| compound | symmetry | method | line resistivity at 8 nm linewidth and 300 K (square cross-section, r2SCAN with any spin-orbit coupling correction) [μΩ cm] | r2SCAN Drude scattering time τ of electrons at 300 K, including any SOC correction [fs] | phonon-limited resistivity at 77 K from the Ziman formula (r2SCAN, including any spin-orbit correction) [μΩ cm] | r2SCAN plasma energy including any spin-orbit correction [eV] | temperature coefficient of the phonon-limited resistivity at 300 K (r2SCAN, with any spin-orbit correction) [% per K] | resistivity anisotropy ρ_max/ρ_min |
|---|---|---|---|---|---|---|---|---|
| BeLiB | P2₁/m, monoclinic | DFT-r2SCAN | 25.6 | 23.2 | 0.53 | 4.08 | 0.504 | 1.34 |